First-principles data

compound	space group	functional	volume [Å³/atom]
Nb7Hf2C6	P1	GGA-PBEsol	13.0